Simulation summary

## ZrSeTe, free-standing 2D crystal
vdW-DF-cx results
density of electronic states g(E) within roughly 0.2 eV on either side of the Fermi level: 0.226 states/eV per atom

## Hf2S2SeTe (P3m1), -1.2% biaxial strain in the (0001) plane
rev-vdW-DF2 results
density of electronic states g(E) within roughly 0.2 eV on either side of the Fermi level: 0.383 states/eV per atom
energy difference ΔE with respect to the unstrained lattice: 3.480 meV per atom
average in-plane stress (σ_xx + σ_yy)/2 (tensile > 0): -1.812 GPa

## AuCu2Sn (Pmmn), +3.38% shear strain between [001] and [010]
LDA results
density of electronic states g(E) within roughly 0.2 eV on either side of the Fermi level: 0.263 states/eV per atom

## rock-salt ScSe
PBEsol results
density of electronic states g(E) within roughly 0.2 eV on either side of the Fermi level: 0.594 states/eV per atom
mean Fermi speed: 6.671 10⁵ m/s